Q: What does DFT-r2SCAN give for interstitial V at the perfect 60° dislocation in Si (elemental silicon) in Fd-3m, cubic (Burgers vector 1/2⟨110⟩, line along ⟨110⟩, glide plane (111), core structure: glide set, with a 5/7 ring and its core atoms paired along the line, one defect per 15.4 Å of line)?
A: The d_min(V–X) in bulk, X = any neighboring atom, charge state +1 is 2.47 Å, the Löwdin partial charge of V in the bulk for the +1 charge state is 0.61 e and the local magnetic moment of V in the bulk host, charge state +1 (Hirshfeld partitioning) is 2.41 μ_B.